Computed values

DFT-HSE06 predicts that neutral interstitial Li (Liᵢ) in Ca₃STe₂ [P3̄m1, #164] (24-atom supercell) has a calculated largest energy gap near the Fermi level of 2.017 eV and a calculated electronic gap between occupied and empty levels of 0.000 eV.
AM05 gives an Ag substitutional on Pt (Ag_Pt) in PtPd₂Al [I4/mcm, #140] (1 in every 8 substituted) (remark: doubtful: it includes the strain energy of another functional's geometry) a substitution energy of 0.61 eV.